* monoclinic Ra2Cu2US5 (C2/m): HSE calculated band gap 1.85 eV
* monoclinic Sr2HgNpO6 (C2/m): r²SCAN calculated least direct gap 1.70 eV, calculated band gap with spin-orbit coupling 1.55 eV
* trigonal Y2IrPd3In2 (P3m1): r²SCAN nearest neighbours (Ir–In) 2.72 Å, nearest neighbours (Pd–In) 2.73 Å, nearest neighbours (Y–Ir) 2.95 Å
* TiNb4V (P-1): r²SCAN elastic constant (C45) -1.3 GPa, elastic constant (C46) 5.3 GPa, elastic constant (C56) 9.8 GPa
* tetragonal La2PdGa4Al3 (P-4m2): r²SCAN width of hyperbolic range 0.00 eV, mean interband ε2 from 800 to 2500 nm 46
* CaAu2P4 (Fddd): r²SCAN mean Bader charge (Ca) 1.52 e, mean Bader charge (Au) -0.34 e, mean Bader charge (P) -0.21 e
* orthorhombic ScInO2Cl2 (Pmm2): r2SCAN+rVV10 shifted to the HSE06 gap refractive index at long wavelengths 1.86, electronic permittivity 3.46, refractive index at 589 nm 1.89, birefringence at long wavelengths 0.087, birefringence at 589 nm 0.093, Abbe number 35
* orthorhombic MoFe6Al5 (Cmmm): r²SCAN electrons per atom (filled shells, Mo 4d) 5.3, band centre from the Fermi level (filled shells, Mo 4d) -3.19 eV, electrons per atom (filled shells, Fe 3d) 6.9, band centre from the Fermi level (filled shells, Fe 3d) -2.22 eV, electrons per atom (filled shells, Al 3p) 2.4, band centre from the Fermi level (filled shells, Al 3p) -3.98 eV
* Cs4SiS4 (P42/nmc): r2SCAN+rVV10 shifted to the HSE06 gap onset of direct absorption at 1 per μm 4.22 eV, calculated onset above band gap 0.45 eV, onset of direct absorption at 10 per μm 4.74 eV, direct absorption at 589 nm 0.00 per μm, efficiency of an ideal solar cell 0.5 μm thick by direct absorption 0.0 %
* orthorhombic SrPb2CdF8 (Pmmm): r²SCAN hole mass (along b) 1.8 m_e, hole mass (along c) 3.8 m_e, hole mass (along a) 5.2 m_e
* C8H14N2O7 (P-1): r2SCAN+rVV10 volume 8.3 Å³/atom
* rhombohedral ScIn2CrO6 (R3): r2SCAN+U elastic constant (C11) 326 GPa, elastic constant (C12) 160 GPa, elastic constant (C13) 127 GPa, elastic constant (C33) 248 GPa, elastic constant (C44) 89.7 GPa, elastic constant (C14) 3.2 GPa